Simulation summary

Compound; Case; Theory; Wiberg bond order from Cu to the ligand's amide N; min. Cu–O(aqua) Wiberg bond order (WBO); Largest Cu–water Wiberg bond order
aqueous [Cu(H₂NSO₃)(H₂O)₅]⁺ ion; "octahedral, doublet, ligand bound by 1 amide N; ligand, in any protonation state: sulfamate"; ωB97M-V/SMD//B3LYP-D4 with no outer waters; 0.23; 0.07; 0.18